compound	space group	system	method	result
Mo4Ta3Ti	P4/mmm	-	r2SCAN	lattice constant a 4.529 Å; lattice constant c 6.402 Å
Ni8PtFe6Mn	I4mm	Co atom occupying a Fe lattice site (site 3 of 6), 16.7% Co doping	PBEsol	lattice constant a 3.529 Å; lattice constant c 28.45 Å; mean distance from the doped site to its 12 nearest neighbours 2.479 Å; change in volume per atom -0.509 %
Ba2Pt3ZnSi4	C222	Sr substituting for Ba, 1 in 6	r2SCAN	lattice constant a 6.202 Å; lattice constant b 6.205 Å; lattice constant c 10.15 Å; mean distance from the doped site to its 18 nearest neighbours 3.371 Å; change in volume per atom -1.128 %
AuBa2P	R3m	As atom occupying a P lattice site, 1/7 substitution	r2SCAN	lattice constant a 4.644 Å; lattice constant c 23.82 Å; mean distance from the doped site to its 6 nearest neighbours 3.228 Å; change in volume per atom 0.524 %